Computed values

formula	symmetry	case	method	remark	result
Ni$_{2}$CaAs$_{2}$	I4/mmm, tetragonal	r2SCAN structure	r²SCAN + spin-orbit coupling + Boltzmann transport with a constant relaxation time	the same calculation in r2SCAN missed its lab check on Hall coefficients for a constant mean free path	ordinary Hall coefficient R$_{0}$ at 295 K in a weak field parallel to a (negative for electron-like carriers) 1.45 ×10⁻¹⁰ m³/C; initial slope dρ_H/dB of the ordinary Hall resistivity at 295 K for B ∥ c (negative if electron-like) -0.443 ×10⁻¹⁰ m³/C; ordinary ⟨R$_{H}$⟩ (295 K, B → 0, orientation average) 0.819 ×10⁻¹⁰ m³/C
InGaZnO4	P2/m	interstitial O, Ga and Zn ordered in rows, charge +1, spin 1/2, about Cs symmetry, nucleus: Ga with 5 O at 1.87 to 2.04 Å, 2.04 Å from the atom with the most spin	PBEsol on HSE06 geometries	the state is in doubt	⁶⁹Ga quadrupole coupling constant 3.69 MHz; Voronoi spin population of the atom -0.001 electrons
the gas-phase dissociative electron attachment e⁻ + Ru(C4H6)(CO) → Ru(C4H6)⁻ + CO	-	ligand: butadiene	ωB97M-V//ωB97X-D3(BJ)	not checked against measurements	minimum energy thermochemically required for the reaction at 0 K 1.82 eV
NH$_{2}$ on an otherwise clean Ta(110) surface	-	coverage 0.81 per nm², intact	r²SCAN+rVV10	-	shortest bond length between an N atom of the adsorbate and an Ta atom of the surface 2.24 angstrom; largest change in nitrogen-hydrogen bond length on adsorption -0.003 angstrom
gas-phase reaction AlMeCl2(SMe2) → AlMeCl2 + Me2S	-	-	PBE0-D3(BJ)	this method missed its lab check	BDE at 298 K 109.2 kJ mol⁻¹; reaction entropy ΔS$_{r}$ (298 K, 1 bar) 158 J/(mol K)
reaction MoH2Cp2* → MoHCp2* + H* on Mo(110) precovered with 11.4 NH per nm²	-	1.75 nm² cell	optB88-vdW//rev-vdW-DF2	the same calculation in rev-vdW-DF2 missed its lab check on clean surfaces' barriers; it may split as it lands	activation energy from the adsorbed reactant 1.87 eV
diamond (carbon)	-	divacancy (V2), charge +1, spin 1/2, about Cs symmetry, nucleus: C with 4 C at 1.54 to 1.56 Å, 4.4 Å from the atom with the most spin	HSE06	may be spin-contaminated	A$_{iso}$(¹³C) -16.3 MHz; dipolar ¹³C hyperfine coupling constant T (A∥ = a$_{iso}$ + 2T) -2.69 MHz; Voronoi spin population of the atom -0.022 electrons; PAW-sphere s spin population of the atom -0.003 electrons; N$_{p}$↑ − N$_{p}$↓ in the atom's PAW sphere -0.015 electrons
La-doped wurtzite GaN with La on 8.33% of cation sites	-	stress-free, one quasi-random Ga44La4N48 cell, single domain	LDA	the same calculation in r2SCAN+rVV10 missed its lab check	piezoelectric strain constant d$_{33}$ 4.4 pm/V; piezoelectric strain constant d$_{31}$ -2.3 pm/V; piezoelectric strain constant d$_{15}$ -5.0 pm/V; clamped-film piezoelectric coefficient d33,f along c 2.92 pm/V
reaction Rh(acac)(CO)2(g) + 49/4 O3(g) → Rh(s) + 7 CO2(g) + 5/4 H2(g) + 49/4 O2(g) + 9/4 H2O(g)	-	acac: acetylacetonate	CCSD(T) with measured sublimation enthalpies	-	Δ$_{r}$H(298 K) -45.77 eV
TiAs (titanium arsenide)	P6$_{3}$/mmc, hexagonal	r2SCAN structure	HSE06 + Boltzmann transport with a constant relaxation time	the same calculation in r2SCAN missed its lab check on Hall coefficients for a constant mean free path	ordinary Hall coefficient R$_{0}$ at 295 K in a weak field parallel to a (negative for electron-like carriers) -0.198 ×10⁻¹⁰ m³/C; initial slope dρ_H/dB of the ordinary Hall resistivity at 295 K for B ∥ c (negative if electron-like) -2.98 ×10⁻¹⁰ m³/C; ordinary ⟨R$_{H}$⟩ (295 K, B → 0, orientation average) -1.12 ×10⁻¹⁰ m³/C
host-network oxygen near the interface of a-InGaZnO$_{4}$ covered by a-SiO$_{2}$ (model 2)	-	6.4 Å into the amorphous InGaZnO4 from interface 2, total charge +1, reaction: O-H → H on another O, sought towards the channel's middle	HSE06 + transition-state theory with a kT/h prefactor	one path at one site in one model; may include a change elsewhere in the stack; the products have a lower arrangement; not checked against measurements	log10 k_−1 (k_−1 in s⁻¹, reverse step, ZPE-corrected) at 125 °C 7.2; log10 k_−1 (k_−1 in s⁻¹, reverse step, ZPE-corrected) at 400 °C 9.8
gaseous SiMe3(OH)	-	name: hydroxytrimethylsilane	PBE0-D3(BJ)//ωB97X-D3(BJ)	not checked against measurements	vertical IP 9.94 eV; adiabatic IE 9.20 eV
AlMe2Cl adsorbed on bare AlN(10-10)	-	coverage 1.08 per nm², intact	RPA+rSE@PBEsol//r²SCAN+rVV10	not checked against measurements; counts from the monomer, though the vapour can be largely dimers; at best metastable, as a reacted form is lower in r2SCAN+rVV10	E$_{ads}$ (negative for stable adsorption) -3.22 eV
wurtzite AlN with Mg on 4.17% of the cation sites and Sn on 4.17% of the cation sites	-	stress-free, one quasi-random Al44Mg2Sn2N48 cell, single domain	HSE06	the same calculation in r2SCAN+rVV10 missed its lab check	piezoelectric strain constant d$_{33}$ 5.7 pm/V; piezoelectric strain constant d$_{31}$ -2.3 pm/V; piezoelectric strain constant d$_{15}$ -2.9 pm/V; clamped-film piezoelectric coefficient d33,f along c 4.29 pm/V
a-Si$_{3}$N$_{4}$ slab terminated by NH$_{2}$ (4.3 nm⁻²) and NH (4.3 nm⁻²)	-	HfCl4 adsorbed on a full inhibitor layer of hexafluoroacetylacetone (enol) (bound by Hhfac + NH2* → C5HO2F6* + NH3; 1.7 per nm²), less one molecule per cell,, 1.16 nm² cell	r²SCAN+rVV10	one patch of a glass that a learned potential made; the slab has a lower form	nearest-neighbour distance from the molecule's Cl to surface H 2.58 angstrom; nearest-neighbour distance from the molecule's Hf to surface N 2.39 angstrom; height of the precursor Hf atom above the topmost heavy atom of the undisturbed layer -1.9 angstrom; Q$_{Bader}$(adsorbate) -0.15 e
In-doped 4H-SiC (P6₃mc, 1.0×10²¹ cm⁻³, 2.08% of C sites substituted)	-	periodic array of neutral dopants, site beside 4 Si (hexagonal), at the undoped r2SCAN lattice, site symmetry 3m, no spin-orbit coupling	r2SCAN	not checked against measurements; another form is close in energy, and other methods may prefer it	energy shift of the top of the valence band on doping, with the cores of the host atoms lined up -0.176 eV; valence-band-edge spectral weight after doping 78 %; indium character of the valence band edge 1.5 %; valence-band-edge spin splitting ΔE$_{v}$ (minority − majority) 0.019 eV; doping-induced conduction band edge shift (aligned at the host cores) 0.018 eV; unfolded weight at the conduction band edge E$_{c}$ 92 %